First-principles data

HSE06@PBE predicts that Zn4S3Se (space group P3m1, #156) has a theoretical lowest direct bandgap of 2.746 eV.
PET-OMat-S (machine-learned potential) predicts that Cr2Sc6CN (space group Fm-3m, #225) has a ΔHf of -0.33 eV/atom.